First-principles data

formula  symmetry  case  theory  remark  result
rhombohedral Sr6HoSc(BO3)6  R-3, No. 148  -  DFT-r2SCAN  -  electronic permittivity 3.09; ionic permittivity 8.00; refractive index 1.76; birefringence 0.029; reflectance below the gap 0.075; electronic polarisability 39.2 Å³ per formula unit
orthorhombic In4S3  Pnnm, No. 58  electrons in the conduction band  HSE06+SOC  -  highest power factor over relaxation time (with a coefficient of at least 100 microvolt per K, 300 K) 2.4 ×10¹⁰ W/(m K² s); highest power factor over relaxation time (with a coefficient of at least 100 microvolt per K, 600 K) 18 ×10¹⁰ W/(m K² s)
AgGa2AsSe2  I-4m2  at 300 K  r²SCAN+rVV10  -  cubic forces at classical thermal displacements percent of harmonic 20; four phonon percent of heat carrying phonons scattering 26; tunnelling percent of conductivity 6
orthorhombic CdSnSbP  I2_12_12_1, No. 24  -  r²SCAN+rVV10  -  mean phonon frequency (Cd) 96 cm-1; mean phonon frequency (Sn) 128 cm-1; mean phonon frequency (Sb) 124 cm-1; mean phonon frequency (P) 263 cm-1
NbOF3  Cmcm  -  r²SCAN+rVV10  -  formation energy -3.29 eV per atom
orthorhombic BaTiO3  C222_1, No. 20  hole carriers  HSE06+SOC  -  highest power factor over relaxation time (300 K) 7.9 ×10¹⁰ W/(m K² s); highest power factor over relaxation time (600 K) 20 ×10¹⁰ W/(m K² s); highest power factor over relaxation time (900 K) 27 ×10¹⁰ W/(m K² s)
Li4RhSbO6  C2  at 300 K  DFT-r2SCAN  -  frequency below which heat is carried (50%) 67 cm-1; frequency below which heat is carried (90%) 199 cm-1
orthorhombic InSnF3  Cmcm, No. 63  -  DFT-HSE06  -  electronic permittivity 4.26; refractive index 2.07; birefringence 0.176; reflectance below the gap 0.121; electronic polarisability 11.5 Å³ per formula unit
rhombohedral Ca3Gd4O9  R3, No. 146  -  DFT-r2SCAN  -  mean phonon frequency (Ca) 208 cm-1; mean phonon frequency (Gd) 141 cm-1; mean phonon frequency (O) 350 cm-1
ferroelectric KH2PO4  -  -  DFT-r2SCAN  signs depend on the cell's orientation  piezoelectric stress coefficient (e15) 0.00 C/m²; piezoelectric stress coefficient (e24) 0.01 C/m²; piezoelectric stress coefficient (e31) -0.09 C/m²; piezoelectric stress coefficient (e32) -0.09 C/m²; piezoelectric stress coefficient (e33) 0.08 C/m²
orthorhombic Ba2InGaO5  Imma, No. 74  at 300 K  DFT-r2SCAN  -  median free path (heat carriers) 3.6 nm; median speed (heat carriers) 2.4 km/s; median lifetime (heat carriers) 2.2 ps
triclinic MgFe(CO3)2  P-1, No. 2  at 300 K  r²SCAN+U  -  frequency below which heat is carried (50%) 118 cm-1; frequency below which heat is carried (90%) 255 cm-1
cubic EuPt2  Fd-3m, No. 227  -  DFT-r2SCAN  -  mean phonon frequency (Eu) 95 cm-1; mean phonon frequency (Pt) 109 cm-1
SiB3  Imma  -  DFT-r2SCAN  -  rms displacement along one axis (B, 0 K) 5.1 pm; rms displacement along one axis (B, 300 K) 6.1 pm; rms displacement along one axis (Si, 0 K) 4.6 pm; rms displacement along one axis (Si, 300 K) 6.4 pm
Ca2Mg2GeSi  P4mm  at 600 K  DFT-r2SCAN  -  cubic forces at classical thermal displacements percent of harmonic 24; four phonon percent of heat carrying phonons scattering 12; tunnelling percent of conductivity 8
Na5Ho4Si4O16F  I-4  -  DFT-r2SCAN  -  highest phonon frequency 1043 cm-1; highest longitudinal phonon frequency at gamma 1040 cm-1; mean phonon frequency 390 cm-1; Debye temperature of the mean phonon frequency 748 K; widest phonon gap 285 cm-1; zero point energy 72.5 meV/atom
rhombohedral PbSb2Te4  R-3m, No. 166  hole carriers  r²SCAN+SOC  The undoped crystal's own electrons and holes change the coefficient by 10 μV/K or more up to 10¹⁸ per cm³ at 300 K, up to 10¹⁹ at 600 K and up to 10²⁰ at 900 K, and the second set's often at heavier doping and lower temperature too. Those values hang on the gap, and on giving electrons and holes the same relaxation time. r2SCAN usually makes a gap too narrow. HSE06 gives these bands a gap of 0.12 eV  Seebeck coefficient at 300 K (doping 1e+18 per cm³) 149 μV/K; Seebeck coefficient at 300 K (doping 1e+19 per cm³) 166 μV/K; Seebeck coefficient at 300 K (doping 1e+20 per cm³) 113 μV/K; Seebeck coefficient at 300 K (doping 1e+21 per cm³) 32 μV/K
orthorhombic Sr2InAlO5  Cmc2_1, No. 36  -  DFT-r2SCAN  -  rms displacement along one axis at 298 K (Sr) 0.083 Å; rms displacement along one axis at 298 K (In) 0.073 Å; rms displacement along one axis at 298 K (Al) 0.076 Å; rms displacement along one axis at 298 K (O) 0.084 Å
tetragonal Sr2PdPt3Al4  P-4m2, No. 115  -  PBEsol+SOC  -  superconducting gap 0.034 meV; London penetration depth 57 nm; coherence length 2200 nm; Sommerfeld coefficient with phonon enhancement 17 mJ/(K² mol of formula units); states of both spins at Fermi level 0.50 per eV per atom; plasma energy 4.1 eV
tetragonal SrAu2Ga2  P4/nmm, No. 129  -  DFT-r2SCAN  -  phonon-limited resistivity at 300 K 29.0 μΩ cm
orthorhombic Ba4GeSiS8  Pmc2_1, No. 26  -  r²SCAN+rVV10 and r²SCAN  signs depend on the cell's orientation  piezoelectric stress coefficient (e15) -0.01 C/m²; piezoelectric stress coefficient (e24) 0.06 C/m²; piezoelectric stress coefficient (e31) 0.01 C/m²; piezoelectric stress coefficient (e32) -0.04 C/m²; piezoelectric stress coefficient (e33) 0.04 C/m²
monoclinic C6H5O3PSn  Cc, No. 9  hole carriers  r²SCAN+SOC  The holes are so heavy that they may hop rather than move in bands, which the calculation assumes  highest power factor over relaxation time (300 K) 6.2 ×10¹⁰ W/(m K² s); highest power factor over relaxation time (600 K) 8.0 ×10¹⁰ W/(m K² s); highest power factor over relaxation time (900 K) 8.3 ×10¹⁰ W/(m K² s)
cubic Hf2Mn  Fd-3m, No. 227  -  DFT-r2SCAN  -  rms displacement along one axis at 0 K (Hf) 0.031 Å; rms displacement along one axis at 0 K (Mn) 0.042 Å
monoclinic Ca2Sn3O8  C2/m, No. 12  electrons in the conduction band  r²SCAN+SOC  -  Seebeck coefficient at 300 K (doping 1e+18 per cm³) -368 μV/K; Seebeck coefficient at 300 K (doping 1e+19 per cm³) -181 μV/K; Seebeck coefficient at 300 K (doping 1e+20 per cm³) -53 μV/K